Computed values

- Zr3Te2Se (space group R32, No. 155): DFT-HSE06 theoretical band gap 0.00 eV
- Zr2N (space group I41/amd), (101) surface, 8.1 Å film: r2SCAN+rVV10 electronic density of states near the Fermi level (within about 0.2 eV) 0.949 states/eV per atom